- gas-phase dissociative electron attachment e⁻ + Pd(allyl)2 → Pd(allyl)⁻ (rearranged) + allyl: CCSD(T)//ωB97X-D3(BJ) (remark: not checked against measurements) thermochemical threshold at 0 K 2.17 eV
- gas-phase dissociative ionization e⁻ + BMe(NMe2) → BMe + NMe2⁺ (rearranged) + 2 e⁻: B2GP-PLYP-D3(BJ)//ωB97X-D3(BJ) (remark: not checked against measurements) thermochemical threshold at 0 K 9.95 eV
- gas-phase dissociative electron attachment e⁻ + GeH2(NMe2)2 → GeH(NMe2)2 + H⁻: CCSD(T)//ωB97X-D3(BJ) (remark: not checked against measurements) thermochemical threshold at 0 K 2.75 eV
- the gas-phase dissociative electron attachment e⁻ + PH2(hmds) → PH(hmds)⁻ + H, hmds: bis(trimethylsilyl)amido: PBE0-D3(BJ)//ωB97X-D3(BJ) (remark: not checked against measurements) thermochemical threshold at 0 K 2.00 eV
- gas-phase dissociative electron attachment e⁻ + Co(EtCp)F → CoF⁻ + EtCp: ωB97M-V//ωB97X-D3(BJ) (remark: not checked against measurements) thermochemical threshold at 0 K 2.07 eV
- the gas-phase ion-pair formation e⁻ + Mg(OH)(acac) → Mg(acac)⁺ + OH⁻ + e⁻, acac: acetylacetonato: r²SCAN-D4//ωB97X-D3(BJ) (remark: not checked against measurements) thermochemical threshold at 0 K 9.11 eV
- the gas-phase ion-pair formation e⁻ + Ge(NH2)(dmamp) → Ge(dmamp)⁺ + NH2⁻ + e⁻, dmamp: 1-dimethylamino-2-methyl-2-propoxo: ωB97M-V//ωB97X-D3(BJ) (remark: not checked against measurements) thermochemical threshold at 0 K 7.97 eV
- gas-phase ion-pair formation e⁻ + NbF5(NHMe2) → NbF4(NHMe2)⁺ + F⁻ + e⁻: ωB97M-V//ωB97X-D3(BJ) (remark: not checked against measurements) thermochemical threshold at 0 K 9.05 eV
- dissociative ionization of gaseous SeH(NiPr2) to SeH⁺ + NiPr2 + 2e⁻ by electron impact: ωB97M-V//ωB97X-D3(BJ) (remark: not checked against measurements) thermochemical threshold at 0 K 11.67 eV
- the gas-phase ion-pair formation e⁻ + Mn(NH2)(CO)3 → Mn(NH2)(CO)2⁻ + CO⁺ + e⁻: r²SCAN-D4//ωB97X-D3(BJ) (remark: not checked against measurements; the double hybrid and the other functionals disagree; a ground state's spin is unsure) thermochemical threshold at 0 K 14.24 eV
- gas-phase ion-pair formation e⁻ + Mg(EtCp)F → MgF⁺ + EtCp⁻ + e⁻: CCSD(T)//ωB97X-D3(BJ) (remark: not checked against measurements) thermochemical threshold at 0 K 9.60 eV
- gas-phase dissociative electron attachment e⁻ + Hf(SiH3)(NMe2)3 → Hf(SiH3)(NMe2)2 + NMe2⁻: B2GP-PLYP-D3(BJ)//ωB97X-D3(BJ) (remark: not checked against measurements) thermochemical threshold at 0 K 4.05 eV
- gas-phase dissociative electron attachment e⁻ + LaCl2(NEt2) → LaCl2⁻ + NEt2: CCSD(T)//ωB97X-D3(BJ) (remark: not checked against measurements) thermochemical threshold at 0 K 2.39 eV
- gas-phase dissociative ionization e⁻ + MgCpCl → MgCp + Cl⁺ + 2 e⁻: B2GP-PLYP-D3(BJ)//ωB97X-D3(BJ) (remark: not checked against measurements) thermochemical threshold at 0 K 17.73 eV
- the gas-phase ion-pair formation e⁻ + SeH(OSiMe3) → SeH⁻ + OSiMe3⁺ (rearranged) + e⁻: ωB97M-V//ωB97X-D3(BJ) (remark: not checked against measurements) thermochemical threshold at 0 K 6.51 eV
- gas-phase ion-pair formation e⁻ + W(CO)5(SMe2) → W(CO)4(SMe2)⁻ + CO⁺ + e⁻: r²SCAN-D4//ωB97X-D3(BJ) (remark: not checked against measurements) thermochemical threshold at 0 K 14.17 eV
- reaction HfCl3(NCO)(g) + e⁻ → HfCl3⁺(g) + NCO⁻(g) + e⁻: CCSD(T)//ωB97X-D3(BJ) (remark: not checked against measurements) thermochemical threshold at 0 K 9.67 eV
- the gas-phase dissociative ionization e⁻ + HfF(NMe2)3 → HfF(NMe2)2 + NMe2⁺ (rearranged) + 2 e⁻: ωB97M-V//ωB97X-D3(BJ) (remark: not checked against measurements) thermochemical threshold at 0 K 9.88 eV
- gas-phase dissociative ionization e⁻ + SbMe2(tBu) → SbMe2⁺ + tBu + 2 e⁻: CCSD(T)//ωB97X-D3(BJ) (remark: not checked against measurements) thermochemical threshold at 0 K 9.71 eV
- gas-phase dissociative ionization e⁻ + In(OH)(Me-amd)2 → In(Me-amd)2⁺ + OH + 2 e⁻, Me-amd: N,N'-dimethylacetamidinato: r²SCAN-D4//ωB97X-D3(BJ) (remark: not checked against measurements) thermochemical threshold at 0 K 8.72 eV
- gas-phase dissociative electron attachment e⁻ + BCpMe2 → BMe2⁻ + Cp: ωB97M-V//ωB97X-D3(BJ) (remark: not checked against measurements) thermochemical threshold at 0 K 3.63 eV
- the gas-phase ion-pair formation e⁻ + BCl2(hmds) → BCl(hmds)⁺ + Cl⁻ + e⁻, hmds: bis(trimethylsilyl)amido: ωB97M-V//ωB97X-D3(BJ) (remark: not checked against measurements) thermochemical threshold at 0 K 6.68 eV
- electron-induced fragmentation of a free TeCl(NiPr2) molecule into TeCl + NiPr2⁺ + 2e⁻ with the ion in a rearranged structure: r²SCAN-D4//ωB97X-D3(BJ) (remark: not checked against measurements) thermochemical threshold at 0 K 6.55 eV
- gas-phase dissociative electron attachment e⁻ + Nb(O)Et3 → Nb(O)Et2 + C2H5⁻: ωB97M-V//ωB97X-D3(BJ) (remark: not checked against measurements) thermochemical threshold at 0 K 2.88 eV
- the gas-phase dissociative ionization e⁻ + Sn(OEt)4 → Sn(OEt)3⁺ + OEt + 2 e⁻: r²SCAN-D4//ωB97X-D3(BJ) (remark: not checked against measurements; a structure keeps a stray imaginary mode) thermochemical threshold at 0 K 10.11 eV
- gas-phase dissociative ionization e⁻ + FeCpEt(CO)2 → FeEt(CO)2⁺ + Cp + 2 e⁻: B2GP-PLYP-D3(BJ)//ωB97X-D3(BJ) (remark: not checked against measurements; spin-contaminated) thermochemical threshold at 0 K 11.18 eV
- the gas-phase dissociative electron attachment e⁻ + ScCp2(SiH3) → ScCp(SiH3)⁻ + Cp: PBE0-D3(BJ)//ωB97X-D3(BJ) (remark: not checked against measurements; a ground state's spin is unsure) thermochemical threshold at 0 K 3.63 eV
- gas-phase dissociative ionization e⁻ + AsCl2(OiPr) → AsCl(OiPr)⁺ + Cl + 2 e⁻: B2GP-PLYP-D3(BJ)//ωB97X-D3(BJ) (remark: not checked against measurements) thermochemical threshold at 0 K 10.79 eV
- the gas-phase ion-pair formation e⁻ + W(PF3)4 → W(PF3)3⁺ + PF3⁻ + e⁻: ωB97M-V//ωB97X-D3(BJ) (remark: not checked against measurements) thermochemical threshold at 0 K 10.10 eV
- the gas-phase dissociative electron attachment e⁻ + Rh(allyl)(CO)2 → Rh(CO)2⁻ + allyl: CCSD(T)//ωB97X-D3(BJ) (remark: not checked against measurements) thermochemical threshold at 0 K 1.26 eV
- gas-phase ion-pair formation e⁻ + ZnCl(NMe2) → ZnCl⁻ + NMe2⁺ (rearranged) + e⁻: r²SCAN-D4//ωB97X-D3(BJ) (remark: not checked against measurements) thermochemical threshold at 0 K 6.56 eV
- polar dissociation of gaseous SeCl(NiPr2) under electron impact (negative ion: SeCl⁻, positive ion: rearranged NiPr2⁺): ωB97M-V//ωB97X-D3(BJ) (remark: not checked against measurements) thermochemical threshold at 0 K 4.49 eV